PdAl4Si (1 1 0) (I4_1/amd, tetragonal) (slab thickness = 4.2 Å) was studied in r²SCAN+SOC (remark: doubtful: it includes the strain energy of another functional's geometry), where its surface energy equals 1.2 J/m².
The Sn_i^0 defect in Pd3Sn2S2 (I2_13, cubic) (simulation box of 28 atoms) was studied in r²SCAN+D3(BJ), where its density of states within about 0.4 eV of the Fermi level equals 0.342 states/eV per atom.
SrLaGe4 (1 0 0) (I-4m2, tetragonal) (slab thickness = 4.5 Å) was studied in DFT (PBEsol), where its density of states within about 0.2 eV of the Fermi level equals 0.656 states/eV per atom.
Au4Ag3CdIn (Cm) was studied in r2SCAN meta-GGA, where its elastic Debye temperature equals 162.1 K.
NbNi2 (0 0 1) (I4/mmm, tetragonal) (slab thickness = 3.9 Å) was studied in MS1, where its density of states within about 0.2 eV of the Fermi level equals 1.314 states/eV per atom.
The Au_Ge defect in GeBi2Te4 (R-3m, rhombohedral) (1-in-4 replacement) was studied in PET-OMat-S (machine-learned potential) (remark: doubtful: it includes the strain energy of another functional's geometry), where its substitution energy equals 0.5 eV.
Within optB86b-vdW, Mg6IrPd2 (10-10) (P-3m1, trigonal) (slab thickness = 7.9 Å) (remark: doubtful) is found to have a density of states within about 0.2 eV of the Fermi level of 0.421 states/eV per atom.
A film, in (010) orientation, of VRh5 (thickness ≈ 11 Å, Ir substituted for the outermost Rh) was studied in HSE06 hybrid DFT, where its theoretical band gap equals 0.0 eV.
Within HSE06 hybrid DFT, ScIn2AlN4 (11-20) (R3m, rhombohedral) (slab thickness = 6.3 Å) is found to have an electron affinity of 4.4 eV.
Within LAK, Sn substituting for V in TaVO5 (P4/nmm) (1 in 4) (remark: doubtful: it includes the strain energy of another functional's geometry) is found to have a substitution energy of 5.9 eV.
The P_S defect (5-fold site) in CsLiMgS2 (C2/m, monoclinic) (1-in-12 replacement) was studied in DFT (PBEsol), where its net spin moment of the cell equals 1 μB and its largest spin moment on one atom equals 0.464 μB.
The (010) surface of La2PtSn2 (C2/m) (9.3 Å film) was studied in PET-OMAD-S (machine-learned potential), where its surface energy equals 1.0 J/m².
Within r²SCAN+rVV10, TiNiCuAl (F-43m, cubic) (remark: doubtful: it includes the strain energy of another functional's geometry) is found to have a formation energy of -0.5 eV per atom.
Al6P5Sb (1 0 0) (C2, monoclinic) (slab thickness = 17.7 Å) was studied in HISS (remark: doubtful: it includes the strain energy of another functional's geometry), where its surface energy equals 1.0 J/m².
Within vdW-DF-cx, Ni2HfSi (0 0 1) (Pmma, orthorhombic) (slab thickness = 12.1 Å) (remark: doubtful: it includes the strain energy of another functional's geometry) is found to have a surface energy of 3.1 J/m².
Within r2SCAN meta-GGA, KNa2VO4 (I-42m, tetragonal) is found to have a lattice constant a of 5.739 Å and a lattice constant c of 7.247 Å.
The Vac_Pb^0 defect (site 5 of 7) in Pb7SSe5Te (Cm, monoclinic) (42-atom cell, chemical potentials of the pure elements) was studied in r2SCAN meta-GGA, where its formation energy equals 2.4 eV.
Within r2SCAN meta-GGA, MnRhPtAl (F-43m, cubic) is found to have a volume of 14 Å³ per atom.
The Si_Sn^0 defect (site 1 of 2) in SnSi6 (Cm, monoclinic) (simulation box of 42 atoms) was studied in HISS, where its theoretical widest gap near the Fermi level equals 0.661 eV and its theoretical gap between filled and empty levels equals 0.661 eV.
Within rMS-RPBEl, Mg2GaAl2 (P2/m, monoclinic) is found to have a density of states within about 0.2 eV of the Fermi level of 0.384 states/eV per atom.
BaPdAs (11-20) (P-6m2, hexagonal) (slab thickness = 8.6 Å) was studied in DFT (PBEsol), where its work function equals 3.3 eV.
Y5PtZn4 (1 1 0) (P4/mmm, tetragonal) (slab thickness = 5.0 Å) was studied in r²SCAN+SOC, where its density of states within about 0.2 eV of the Fermi level equals 1.161 states/eV per atom.
Within r²SCAN+D3(BJ), the (010) surface of In2Ga2P3As (Cm) (10.1 Å film) is found to have a surface energy of 0.8 J/m².
A free-standing 2D crystal of SnPt3S4Se4 (Cm, monoclinic) (1-layer-thick film) was studied in PET-OMat-S+D3(BJ) (machine-learned potential), where its cleavage energy equals 0.5 J/m².